First-principles data

When a sheet of W2SSe3 (Pmn21) (2 layers) is calculated with LDA (remark: doubtful), the electron affinity (EA) is 4.28 eV.